Compound; Symmetry; System; Method; Remark; Result; experiment
IrK2Cl2Br4; C2/m; -; SevenNet-0 (machine-learned potential); -; average volume per atom 31.7 Å3/atom; -
CuYBaSe3(010) slab; P21/m; slab thickness = 8.2 Å; HISS; doubtful: it includes the strain energy of another functional's geometry; E_surf 0.66 J/m^2; -
Sc4As3S; Cmmm; In dopant on a Sc site (next to 4 As and 2 S), 1/16 substitution; r2SCAN meta-GGA; -; substitutional energy 3.87 eV; -
TiGe2; -; film, in (0001) orientation,, ~11 Å thick, outermost Ti replaced by V; r2SCAN meta-GGA; -; "electronic density of states near the Fermi level (within about 0.2 eV) 0.588 states/eV per atom; spin polarisation in the vicinity of the Fermi level 15.56 %; maximum site-projected spin moment 2.100 Bohr magnetons"; -
Ge3P4; P-43m; -; r2SCAN meta-GGA; -; a-axis lattice constant 5.225 Å; -
Mo8WNb2(001) slab; C2/m; slab thickness = 6.8 Å; r2SCAN+rVV10; -; electron work function 3.75 eV; -
SrRu2BGe2; P4/mmm; -; r2SCAN meta-GGA; -; electronic density of states near the Fermi level (within about 0.4 eV) 0.364 states/eV per atom; -
Zn3HgCd2S6; Pm; Cl dopant on a S site (site 4 of 6), 16.7% Cl substitution; r2SCAN meta-GGA; -; "a-axis lattice constant 6.867 Å; b-axis length 3.961 Å; unit-cell edge length c 10.27 Å; average distance from the dopant site to its 4 nearest neighbors 2.679 Å; relative variation of the volume per atom 3.717 %"; -
ScSe2; P-1; -; rVV10; -; CBM effective mass 0.44 m_0; -
Cu2ScYO4(11-20) slab; P-3m1; slab thickness = 5.0 Å; HISS; -; valence band maximum below the vacuum level 5.13 eV; -
PdSc3Ge3; C2/m; -; optPBE-vdW; -; electronic density of states near the Fermi level (within about 0.4 eV) 0.507 states/eV per atom; -
CdNiF4; Cmmm; (010) surface, 10.4 Å film; HSE06 hybrid DFT; -; calculated energy band gap 4.13 eV; -
GaMg3; Pmmn; Al dopant on a Ga site, 1/8 substitution; HLE17; doubtful; electronic density of states near the Fermi level (within about 0.4 eV) 0.406 states/eV per atom; -
Au4SrSb; F-43m; neutral Sb on the Au site, supercell size: 24 atoms; r2SCAN meta-GGA; -; electronic density of states near the Fermi level (within about 0.4 eV) 0.265 states/eV per atom; -
δ2-MoN; -; -; HSE06 hybrid DFT; -; electronic density of states near the Fermi level (within about 0.4 eV) 0.374 states/eV per atom; -
Sr2CdO3; Imm2; -; AM05; -; "calculated largest spacing between adjacent energy levels near the Fermi level 1.567 eV; calculated gap between the highest occupied and lowest unoccupied levels 1.567 eV"; -
AlNb4GeC2(11-20) slab; P-6m2; slab thickness = 6.3 Å; rev-vdW-DF2; -; calculated energy band gap 0.00 eV; -
CaP4; P21/c; (010) surface, 5.2 Å film; HISS; -; calculated minimum direct band gap 1.246 eV; -
Ga5P3As2(100) slab; Imm2; slab thickness = 7.8 Å; TASK; -; E_vac − E_CBM 3.52 eV; -
Al4Ca5; C2/m; Sn dopant on an Al site (next to 1 Al), 1/16 substitution; DFT-LDA; -; substitutional energy -1.33 eV; -
CoPdSi; P4/nmm; (100) surface, 7.0 Å film; r2SCAN+rVV10; -; electron work function 4.84 eV; -
In8Te3Se3S2; Pm; -; SCAN0; -; "calculated largest spacing between adjacent energy levels near the Fermi level 1.835 eV; calculated gap between the highest occupied and lowest unoccupied levels 1.835 eV"; -
Hg(10-10) slab; P63/mmc; slab thickness = 11.0 Å; HISS; -; electron work function 4.40 eV; Hg (solid, R-3m): work function 4.49 eV
geikielite (MgTiO3); R-3; -; M06-2X; -; "calculated largest spacing between adjacent energy levels near the Fermi level 8.777 eV; calculated gap between the highest occupied and lowest unoccupied levels 8.777 eV"; band gap 3.7 eV (geikielite)
Co4TaHf2Ge2Si2; Imm2; -; r2SCAN meta-GGA; -; "electronic density of states near the Fermi level (within about 0.4 eV) 0.553 states/eV per atom; mixing enthalpy with respect to Immm Ta3Co4Ge2Si2 and Immm Hf3Co4Ge2Si2 -14.36 meV/atom"; -
PdRhCa2N; P4/mmm; neutral Pd vacancy, supercell size: 40 atoms; HSE06 hybrid DFT; doubtful: the average over energy may be far from the value at the Fermi level itself, and can even change the other way; electronic density of states near the Fermi level (within about 0.4 eV) 0.332 states/eV per atom; -
Pd3RhSc4; P4/mmm; Ag dopant on a Pd site (next to 6 Pd and 8 Sc), 1/12 substitution; HSE06 hybrid DFT; -; substitutional energy 1.56 eV; -
Al5PdCo4(101) slab; P4/mmm; slab thickness = 5.5 Å; BEEF-vdW; -; net spin moment 0.35 μB per atom; -
Pb4SSeTe2; R-3m; -; r2SCAN+rVV10; -; "calculated largest spacing between adjacent energy levels near the Fermi level 0.786 eV; calculated gap between the highest occupied and lowest unoccupied levels 0.786 eV"; -
AlAu2Pd5; I4/mmm; neutral Al vacancy, 32-site supercell, all Δμ = 0 relative to the elemental phases; DFT (PBEsol); -; energy of formation 4.34 eV; -
Hf6FeSn2; P-62m; -; PET-OMat-S (machine-learned potential); -; formation energy -0.34 eV per atom; -
YClBr2; C2/m; two-dimensional crystal, N = 2 layers; HISS; -; valence band maximum below the vacuum level 8.85 eV; -